Calculations on Ta2Nb3Bi [Amm2] with PBEsol yield an electronic density of states near the Fermi level (within about 0.4 eV) of 0.772 states/eV per atom, a largest normal-mode wavenumber at the simulation cell's Brillouin-zone center of 217.9 1/cm and a formation energy referenced to the Cmmm phases of Nb5Bi and Ta5Bi of 24.62 meV atom⁻¹.

With HISS, we obtain for TiMnPt2 [I4/mmm] an electronic density of states near the Fermi level (within about 0.4 eV) of 0.241 states/eV per atom, a spin polarisation in the vicinity of the Fermi level of -11.77 % and a largest atomic spin magnetic moment of 4.440 μ_B.